DFT results

formula, symmetry, case, functional, remark, result
chalcopyrite TlCuTe2, -, (110) surface plane, DFT (r2SCAN), "on (110), next to Te", r2SCAN E_act for surface dissociation of H2 (gas-phase initial state) 1.078 eV; TS energy for H2 bond scission calculated with the r2SCAN meta-GGA 1.08 eV; r2SCAN dissociative adsorption energy of H2 (adjacent fragments) 0.21 eV
AgZn2AlSe4, I-42m, -, DFT (r2SCAN), -, ΔH_f -0.79 eV per atom
wurtz-stannite Ag2CdGeS4, -, -, r²SCAN+rVV10, -, G 15 GPa; modulus of elasticity 41 GPa
Y12Ni6In, Im-3, -, r²SCAN+rVV10, -, degree of elongation of the equilibrium particle shape 1; flatness of the crystal's equilibrium form 1; Wulff-shape surface energy Σγ_hkl A_hkl/ΣA_hkl 1.36 J m⁻²; formation energy of a 5-nanometer particle -0.090 eV per atom; degree of sphericity of the equilibrium crystal habit 0.98; area fraction of {100} facets in the Wulff shape 10.5 %
Mg2Si2AsP3, C2, -, DFT (r2SCAN), -, G 36 GPa; modulus of elasticity 94 GPa
Hf2Rh5Sn, Pbam, -, DFT (r2SCAN), -, B_0 214 GPa
ZrZnGa2, P4/mmm, "face: (1 0 0), rich: Ga", DFT (r2SCAN), -, "E_surf of the energetically preferred (100) termination in the Ga-rich limit 0.94 J m⁻²; (100) work function (most stable termination, Ga-rich limit) 4.49 eV"
ScPd, Pm-3m, (110) surface, DFT (PBEsol), -, surface energy σ 1.33 J m⁻²
Nb2W3, I4/mmm, (110) surface plane, "BEEF-vdW, on RPBE's structures", -, CO adsorption energy (BEEF-vdW) -2.01 eV
Zr2MoIn, Fm-3m, (110) surface plane, DFT (r2SCAN), "on (110), next to Mo and Zr", r2SCAN dissociative adsorption energy of NH3 (adjacent fragments) -2.75 eV
HoSbTe3, R3m, -, "the study of doping limits (r²SCAN+rVV10, against HSE06's band edges)", -, n-type dopability limit below the conduction-band minimum (CBM) 0.52 eV; p-type doping limit above the VBM -0.32 eV
La6Ge2AsTe3, C2/m, -, r²SCAN+rVV10, -, density 6.18 g/cm³; formation energy with respect to competing phases 0 meV per atom; cohesive energy (E_coh) 5.32 eV per atom; electronic DOS g(E_F) 0.23 per eV per atom
Ba3SiO5 (tribarium silicate), I4/mcm, (101) surface plane, r²SCAN+rVV10, -, surface energy σ 0.98 J m⁻²
YIn(AsO4)2, I-4m2, -, hybrid DFT (HSE06), -, theoretical energy band gap 4.50 eV
Ca2Pt2Si, C2/c, -, DFT (r2SCAN), -, cell volume per atom 20.6 Å3/atom
MgSnAsP, I212121, interstitial Al, "r²SCAN+rVV10, against HSE06's band edges", -, "donor transition level below the conduction band minimum 0.39 eV; acceptor CTL w.r.t. VBM 1.64 eV; deepest defect transition level, from the nearer of the VBM and CBM 0.58 eV"
K2Ti4O9 (potassium tetratitanate), C2/m, (001) surface plane, r²SCAN+rVV10, -, surface energy σ 0.71 J m⁻²
Sc3O4Br, Cmcm, -, DFT (r2SCAN), -, total magnetic moment per atom 0.00 μ_B/atom
La2RhAl4Si2, I4/mmm, -, DFT (r2SCAN), the magnetic order is undecided, total magnetic moment per atom 0.08 μ_B/atom
SrAs2O6, P-31m, (10-11) surface, r²SCAN+rVV10, -, semi-local DFT electron affinity (EA) 3.56 eV; semilocal IP 7.99 eV
Tl4Pt4O13, F-43m, NSP calculation, DFT (r2SCAN), -, ΔH_f -0.79 eV per atom
Ba2Nb5O9, P4/mmm, (001) surface plane, DFT (r2SCAN), "on the BaO side of (001), next to Ba and O", r2SCAN E_act for surface dissociation of H2 (gas-phase initial state) 0.271 eV; r2SCAN dissociative adsorption energy of H2 (adjacent fragments) 0.26 eV; TS energy for H2 bond scission calculated with the r2SCAN meta-GGA 0.27 eV
Rb2Ca2Si2O7, P-31m, -, r²SCAN+rVV10, -, cell volume per atom 13.8 Å3/atom
MgZnS2, Pna21, (120) surface, r²SCAN+rVV10, -, surface energy σ 0.67 J m⁻²